Simulation summary

compound	symmetry	method	result	measured
BaSrTl6	P4/mmm	PBE	mass density 9.19 g cm⁻³; energy above the convex hull of competing phases 33 meV/atom; crystal binding energy relative to isolated atoms 2.20 eV per atom; total density of states (TDOS) at E_F 0.72 per eV per atom	-
CaZn2Al2	I4/mmm	r2SCAN	solar absorptance of a flat surface 37 %; plasmonic quality factor −ε_1/ε_2 at 633 nm 0.00; reflectance at 633 nm 54 %; T_vis (daylight, 10 nm thick film) 18 %; reflectance contrast between polarisations at 633 nm 8 points; second-largest principal plasma energy ħω_p as a fraction of the largest 1	-
orthorhombic Ga2Sr3Si2	Immm	r2SCAN	calculated bandgap 0.00 eV	-
orthorhombic BaTe	Cmcm	r²SCAN+rVV10	ΔH_f -2.01 eV per atom	BaTe (Fm-3m): formation enthalpy = -64.4 kcal/mol (298 K)
tetragonal SnThSe	I4/mmm	PBEsol	electron-phonon resistivity at 300 K 12.3 micro-ohm cm	-
orthorhombic Sr2GeO4	Fddd	HSE06	calculated direct gap E_g^dir 5.35 eV	-
BaSbTe3F	P4/nmm	r²SCAN+rVV10	mass density 6.09 g cm⁻³; energy above the convex hull of competing phases 125 meV/atom; crystal binding energy relative to isolated atoms 3.58 eV per atom; total density of states (TDOS) at E_F 0.27 per eV per atom	-
hexagonal CaLaO4B	P-6m2	r2SCAN	ΔH_f -3.12 eV per atom	-
In3Te4	R-3m	r²SCAN+rVV10	solar absorptance of a flat surface 57 %; plasmonic quality factor −ε_1/ε_2 at 1064 nm 0.00; reflectance at 1064 nm 34 %; T_vis (daylight, 10 nm thick film) 30 %; reflectance contrast between polarisations at 1064 nm 28 points	-
NbMoSeS2	P21/m	r2SCAN	width of the energy window where the principal components of Re ε differ in sign 0.36 eV; C* 3; CIE 1976 lightness (L*) 67; a* value 2; CIE b* -2; minimum ħω_p over polarizations 1.02 eV	-
tetragonal TeCl4	P41212	r²SCAN+rVV10	magnetization M 0.00 Bohr magnetons per atom	-
xenotime YPO4	-	r2SCAN	magnetization M 0.00 Bohr magnetons per atom	-
Y2ScIr	Pnma	a learned potential, quasi-harmonic to first order, on a structure that the potential relaxed and DFT didn't	axial thermal expansivity (1/c)(dc/dT) at room temperature from an ML potential 2.3 10⁻⁶/K	-
Ti2O3(C2O4)	P-1	r²SCAN+rVV10	average volume per atom 10.9 Å³/atom	-
rhombohedral TlSbS2	R-3m	PBE	magnetization M 0.00 Bohr magnetons per atom	-
tetragonal GaNiNb4	P4/mcc	r²SCAN, from the Fermi surface	average plasma frequency 2.44 eV	-